Q: What does ωB97X-D3(BJ) give for the ligand redistribution SiH(CH$_{3}$)$_{3}$(g) + GeH$_{4}$(g) → SiH$_{2}$(CH$_{3}$)$_{2}$(g) + GeH$_{3}$CH$_{3}$(g)?
A: The entropy change of the reaction at 298 K and 1 bar is 18.0 J/(mol K) and the ΔZPE of reaction is 2.8 kJ/mol.

Q: What does ωB97X-D3(BJ) give for the gas-phase ligand exchange SiHCl(CH3)2 + AlH3 → SiH2ClCH3 + AlH2(CH3)?
A: The entropy change of the reaction at 298 K and 1 bar is 26.2 J/(mol K) and the ΔZPE of reaction is 1.9 kJ/mol.

Task: estimate the ωB97X-D3(BJ) result for the exchange reaction IrCl(CO)3(g) + AlI3(g) → IrI(CO)3(g) + AlClI2(g).
Answer: entropy change of the reaction at 298 K and 1 bar 7.5 J/(mol K) and ΔZPE of reaction 0.2 kJ/mol

Task: estimate the ωB97X-D3(BJ) result for the protolytic elimination of HCl from Sn(NH$_{2}$)Cl$_{3}$ + NH$_{3}$ to form Sn(NH$_{2}$)$_{2}$Cl$_{2}$ in the gas phase.
Answer: entropy change of the reaction at 298 K and 1 bar -4.5 J/(mol K) and ΔZPE of reaction -7.9 kJ/mol

Task: estimate the ωB97X-D3(BJ) result for the gas-phase silylation Mo((CH3)3CN)2Cl2 + Si2H6 → Mo((CH3)3CN)2(SiH3)Cl + SiH3Cl.
Answer: entropy change of the reaction at 298 K and 1 bar 4.8 J/(mol K) and ΔZPE of reaction 2.6 kJ/mol

Task: estimate the ωB97X-D3(BJ) result for the gas-phase oxidative addition RhCp(CO) + HBr → RhHCpBr(CO).
Answer: entropy change of the reaction at 298 K and 1 bar -152.6 J/(mol K) and ΔZPE of reaction 14.1 kJ/mol

Task: estimate the ωB97X-D3(BJ) result for the protolytic elimination of HF from Ga(OH)F$_{2}$ + H$_{2}$O to form Ga(OH)$_{2}$F in the gas phase.
Answer: entropy change of the reaction at 298 K and 1 bar -14.5 J/(mol K) and ΔZPE of reaction -1.2 kJ/mol

Task: estimate the ωB97X-D3(BJ) result for the gas-phase abstraction Cu(iPr-amd) + CH3 → Cu(CH3CH(CH3)NC(CH2)NCH(CH3)CH3) + CH4 (iPr-amd: N,N'-diisopropylacetamidinate).
Answer: entropy change of the reaction at 298 K and 1 bar -8.7 J/(mol K)

Task: estimate the ωB97X-D3(BJ) result for the ligand redistribution ReF$_{6}$(g) + TiCl$_{4}$(g) → ReClF$_{5}$(g) + TiCl$_{3}$F(g).
Answer: entropy change of the reaction at 298 K and 1 bar 21.0 J/(mol K) and ΔZPE of reaction 1.5 kJ/mol

Q: What does ωB97X-D3(BJ) give for the homogeneous gas-phase step Cu(2,4-pentanedionate)2 + H ⟶ Cu(CH$_{3}$C(O)CHC(CH$_{2}$)O)(2,4-pentanedionate) + H$_{2}$ (acac: acetylacetonate)?
A: The entropy change of the reaction at 298 K and 1 bar is 21.9 J/(mol K).

Task: estimate the ωB97X-D3(BJ) result for the gas-phase ligand exchange TiHCpCl2 + AlH3 → TiH2CpCl + AlH2Cl.
Answer: entropy change of the reaction at 298 K and 1 bar 20.6 J/(mol K) and ΔZPE of reaction 0.1 kJ/mol

Q: What does ωB97X-D3(BJ) give for the gas-phase silylation Sc(Me-amd)Cp2 + Si2H6 → Sc(SiH3)Cp2 + SiH3N(C(CH3)(NCH3))(CH3) (Me-amd: N,N'-dimethylacetamidinate)?
A: The entropy change of the reaction at 298 K and 1 bar is 17.3 J/(mol K) and the ΔZPE of reaction is 3.6 kJ/mol.

Task: estimate the ωB97X-D3(BJ) result for the ligand redistribution TaH(CH$_{3}$)$_{2}$Cl$_{2}$(g) + AlH$_{3}$(g) → TaH$_{2}$(CH$_{3}$)Cl$_{2}$(g) + AlH$_{2}$(CH$_{3}$)(g).
Answer: entropy change of the reaction at 298 K and 1 bar 25.3 J/(mol K) and ΔZPE of reaction 3.7 kJ/mol

Q: What does ωB97X-D3(BJ) give for the gas-phase ligand exchange Cu(iPr-amd) + BCl3 → CuCl + BCl2N(C(CH3)(NCH(CH3)2))(CH(CH3)2) (iPr-amd: N,N'-diisopropylacetamidinate)?
A: The entropy change of the reaction at 298 K and 1 bar is -18.2 J/(mol K) and the ΔZPE of reaction is 5.8 kJ/mol.

Task: estimate the ωB97X-D3(BJ) result for the protolytic elimination of HF from RuH$_{3}$F$_{2}$ + H$_{2}$ to form RuH$_{4}$F in the gas phase.
Answer: entropy change of the reaction at 298 K and 1 bar 23.0 J/(mol K) and ΔZPE of reaction 6.6 kJ/mol

Task: estimate the ωB97X-D3(BJ) result for the gas-phase abstraction MoH2(EtCp)2 + H → MoH(EtCp)2 + H2.
Answer: entropy change of the reaction at 298 K and 1 bar 18.6 J/(mol K) and ΔZPE of reaction 1.1 kJ/mol

Q: What does ωB97X-D3(BJ) give for the gas-phase oxidative addition Ir(Me-amd)(CO) + HI → IrH(Me-amd)I(CO) (Me-amd: N,N'-dimethylacetamidinate)?
A: The entropy change of the reaction at 298 K and 1 bar is -156.4 J/(mol K) and the ΔZPE of reaction is 11.0 kJ/mol.

Q: What does ωB97X-D3(BJ) give for the gas-phase silylation SiH2I2 + Si2Cl6 → SiH2ISiCl3 + SiCl3I?
A: The entropy change of the reaction at 298 K and 1 bar is 13.6 J/(mol K) and the ΔZPE of reaction is -0.8 kJ/mol.

Q: What does ωB97X-D3(BJ) give for the ligand redistribution WH$_{3}$(O)Cl(g) + AlH$_{3}$(g) → WH$_{4}$(O)(g) + AlH$_{2}$Cl(g)?
A: The entropy change of the reaction at 298 K and 1 bar is 16.9 J/(mol K) and the ΔZPE of reaction is 0.8 kJ/mol.

Task: estimate the ωB97X-D3(BJ) result for the gas-phase ligand exchange InH2(CH3) + AlH3 → InH3 + AlH2(CH3).
Answer: entropy change of the reaction at 298 K and 1 bar -0.8 J/(mol K) and ΔZPE of reaction -1.0 kJ/mol

Q: What does ωB97X-D3(BJ) give for the gas-phase protolysis Rh(EtCp)(cod) + N2H4 → Rh(NH2NH)(cod) + EtCpH (EtCpH: 1-ethylcyclopentadiene, cod: 1,5-cyclooctadiene)?
A: The entropy change of the reaction at 298 K and 1 bar is 28.1 J/(mol K) and the ΔZPE of reaction is -4.1 kJ/mol.

Task: estimate the ωB97X-D3(BJ) result for the gas-phase ligand exchange MoO2I2 + SiCl4 → MoO2ClI + SiCl3I.
Answer: entropy change of the reaction at 298 K and 1 bar 20.0 J/(mol K) and ΔZPE of reaction -0.5 kJ/mol

Q: What does ωB97X-D3(BJ) give for the gas-phase oxidative addition of CH$_{3}$OH to MoI$_{4}$ to form MoH(CH$_{3}$O)I$_{4}$?
A: The entropy change of the reaction at 298 K and 1 bar is -152.4 J/(mol K) and the ΔZPE of reaction is -5.0 kJ/mol.

Q: What does ωB97X-D3(BJ) give for the gas-phase ligand exchange ScCp2Cl + Al(CH3)3 → Sc(CH3)Cp2 + Al(CH3)2Cl?
A: The entropy change of the reaction at 298 K and 1 bar is 5.1 J/(mol K) and the ΔZPE of reaction is -2.2 kJ/mol.